With LAK on r²SCAN geometries, we obtain for a Ga atom (neighbours O at 1.79, 1.83 and 1.88 Å; nearest metal Zn at 3.03 Å; 1.58 Å from the defect) with the most spin in its sphere at an O vacancy (charge +1; the missing O was bonded to 1 Ga and 3 Zn; nearest metals Ga at 1.6 Å, Zn at 2.0 Å, Zn at 2.2 Å, Zn at 2.3 Å and Zn at 3.2 Å) in non-crystalline Ga-Zn oxide of metal composition Ga:Zn = 1:2 (remark: not checked against measurements; a learned potential made the glass; the isotropic part lacks core polarization; this form is never the stable one in HSE06) a ⁶⁹Ga isotropic hyperfine coupling constant of 1732 MHz, a principal ⁶⁹Ga hyperfine coupling constant of smallest magnitude of 1656 MHz, a principal value of A(⁶⁹Ga) with the second-largest magnitude of 1657 MHz and a principal ⁶⁹Ga hyperfine coupling constant of largest magnitude of 1884 MHz.